La2CuO4 (Cmce) by PBEsol+DMFT -> largest lasting magnetic moment of any d shell in the paramagnetic regime 0.788 μB, maximum instantaneous local moment of a d shell 0.917 μB
ordered Tl$_2$Cd$_{0.5}$Hg$_{0.5}$SiSe$_4$ (P$\bar{4}$2m) by SCAN -> harmonic mean of the directional hole effective masses 0.763 m_e, median of the optical transition energies 4.500 eV
intermetallic W$_3$Sn (Pm$\bar{3}$n) by r2SCAN -> polycrystalline Poisson's ratio ν (Hill average) 0.301, polycrystalline P-wave velocity 5.030 km/s, transverse sound velocity v$_t$ of the polycrystalline aggregate 2.682 km/s, Debye characteristic temperature from elastic data 348.6 K
Pb$_3$SiC (Ima2) by r2SCAN -> V/N 23.3 Å³/atom
MnPtS2 (R-3m), spins ferromagnetic by r2SCAN -> calculated band-gap energy 0.00 eV
In2TaNbO8 (P2), +2.4% biaxial strain in the (010) plane by PET-MAD-S 1.6 (machine-learned potential) -> V/N 12.3 Å³/atom
Hg2Be3Se3Te2 (Cm) by HSE06 -> calculated band-gap energy 1.30 eV
zircon-type CrLuO$_4$, AFM, alternating (001) planes by PBEsol -> density of states within about 0.4 eV of the Fermi energy 0.438 states/eV per atom, highest spin moment of any atom 0.795 μB, total energy with respect to the ferromagnetically initialized calculation 34.34 meV per Cr atom
intermetallic RuIn$_3$ (P4$_2$/mnm) by HSE06 -> formation energy -0.29 eV per atom
tantalum palladium silicide (TaPd$_5$Si) (P4/mmm) by LDA -> density of states within about 0.2 eV of the Fermi energy 0.743 states/eV per atom
tantalum zinc tin carbide (Ta$_4$ZnSnC$_2$) (P$\bar{6}$m2) by PBEsol -> formation energy -0.41 eV per atom
Ga6Se5S (P3m1) by PET-OMAD-S+D3(BJ) (machine-learned potential) -> lowest ω$_{opt}$(Γ) (< 0 if imaginary) 20.73 cm-1